Computed values

Crystal; Symmetry; Case; lab value; Theory; Remark; Result
rhombohedral Y5N3S2; R-3m; -; -; r²SCAN; -; calculated bandgap energy 0.0 eV
CdSb2; P41212; -; -; r²SCAN+rVV10; -; calculated bandgap energy 0.9 eV
hexagonal AgScTe2; P63mc; temperature: 300; -; Boltzmann equation in r²SCAN; -; "isotropic average of the lattice thermal conductivity tensor at 300 K (Boltzmann transport, r2SCAN meta-GGA) 1.16 W/m·K; minimum principal component of κ_ph(300 K) from the BTE at the r²SCAN level 0.92 W/m·K; ratio of κ_L in the most conductive direction to that in the least conductive at 300 K (Boltzmann transport, r²SCAN) 1.38; mean ratio of phonon line width to phonon frequency at 300 K (DFT-BTE, r2SCAN) 6.86 %; proportion of κ_L due to wave-like phonon tunnelling at 300 K (Boltzmann equation, r2SCAN) 9.32 %"
orthorhombic V2W2O11; Pnma; spin-paired calculation; -; r²SCAN+U; -; calculated density 4.86 g/cm3
LiZnGe; P-6m2; (0001) surface; -; r²SCAN; -; surface energy 0.5 J/m2
Na2Ni5O10; C2/m; temperature: 300; -; Boltzmann equation in PET-OMat, on a structure that the potential relaxed and DFT didn't; -; "mean lattice thermal conductivity κ_L at 300 K (BTE, machine learning potential) 8.29 W/m·K; average lattice thermal conductivity without isotope scattering at 300 K from the Boltzmann transport equation with a machine-learned interatomic potential 8.39 W/m·K; average phonon broadening relative to mode frequency at 300 K from the BTE with a machine-learning force field 1.87 %; off-diagonal fraction κ_OD/κ_L at 300 K (phonon Boltzmann transport, MLFF) 8.80 %; τ_4ph⁻¹/τ_tot⁻¹ for heat-carrying phonons at T = 300 K (machine-learned potential, Boltzmann equation) 6.0 %; phonon mean-free-path at a normalised accumulated thermal conductivity of 0.5 at 300 K (Peierls–Boltzmann equation, ML interatomic potential) 16.9 nm"
Mg4BeSi10O25; P2/c; -; -; r²SCAN; without LO-TO splitting; maximum zone-center phonon frequency (no LO-TO splitting) 1184 1/cm
cubic K2LiCoH6; Fm-3m; -; -; r²SCAN+rVV10; -; net magnetization 0.0 μ_B/atom
ZnSiN2; I-42d; carriers: holes; -; a thermal average over PBEsol's bands (fitted to HSE06's, with spin-orbit coupling); -; valence-band conductivity effective mass based on HSE06 bands 1.303 m_e
orthorhombic NiGeO3(010) slab; Pbca; -; -; r²SCAN+U; -; surface energy 1.1 J/m2
In3SnO6; Ia-3; -; -; r²SCAN; -; "calculated density 6.93 g/cm3; cohesive energy 4.48 eV per atom; density of states at the Fermi level 0.081 per eV per atom"
orthorhombic CrZrV2O6; Ibca; -; -; r²SCAN; without scattering by spins; "κ_lat along the a axis at 300 K from the phonon Boltzmann equation in r2SCAN 5.35 W/m·K; lattice contribution to the thermal conductivity along b at 300 K (Boltzmann transport, r2SCAN meta-GGA) 5.25 W/m·K; r2SCAN BTE lattice thermal conductivity along c at 300 K 5.98 W/m·K; isotropic average of the lattice thermal conductivity tensor at 300 K without isotopic disorder (phonon Boltzmann equation, r2SCAN meta-GGA) 5.55 W/m·K; lattice thermal conductivity along the most conductive direction at 300 K (BTE, r2SCAN) 5.98 W/m·K"
orthorhombic BiOF; Pbcm; -; -; r²SCAN; -; electronic dielectric constant used for the polaron calculation 4.50
rhombohedral CaZnO2; R-3m; -; -; r²SCAN; -; "calculated density 3.59 g/cm3; energy relative to competing phases 170 meV atom⁻¹; cohesive energy 4.57 eV per atom"
tetragonal Li2GeV2O8(001) slab; P-4; -; -; r²SCAN; -; surface energy 0.3 J/m2
orthorhombic GeTe; Pnma; -; GeTe (R3m): density = 6.14 g/cm³, cohesive energy = 589 kJ/mol (heats of formation); r²SCAN+rVV10; -; "calculated density 5.87 g/cm3; energy relative to competing phases 57 meV atom⁻¹; cohesive energy 3.29 eV per atom"
orthorhombic Zr4Nb4Ni; Cmcm; spin-orbit: if heavy; -; r²SCAN; -; "logarithmic average phonon frequency ω_log in r2SCAN, including any spin-orbit correction 13.0 meV; clean-limit λ_L (r2SCAN, SOC-corrected where applicable) 78 nm; ξ_0 (clean limit) 19 nm; spread of the SC gap Δ(k) over the FS (r2SCAN, incl. any SOC correction) 29 %; λ⟨ω²⟩ (r2SCAN, with any SOC correction) 241 meV²"
trigonal Ga6ON5; P3m1; -; -; r²SCAN; -; volume 12 Å³/atom
hexagonal perovskite Ba5Ta4O15; -; -; -; r²SCAN with the gap of HSE06, with independent particles; -; "extinction coefficient κ of the film at a wavelength of 193 nm 0.64; Re(ñ) of the film at 193 nm 2.65"
tetragonal ordered Cd0.75Zn0.25Ge0.5Si0.5As2; P-4; -; -; r²SCAN+rVV10; -; B_0 69 GPa
hexagonal YbHg2; P6/mmm; -; -; GGA-PBEsol; -; net magnetization 0.0 μ_B/atom
monoclinic RbPO3; P21/c; -; -; r²SCAN+rVV10; -; net magnetization 0.0 μ_B/atom
trigonal LiTl2CrF6; P-3m1; -; -; r²SCAN; the magnetic order is undecided; "maximum local magnetic moment 2.41 μ_B; μ_0M 0.25 T; energy advantage of parallel spin alignment over the best alternative arrangement 0.0 meV per magnetic atom"
monoclinic InAsTe3; C2/m; -; -; r²SCAN+rVV10; -; E_f -0.2 eV per atom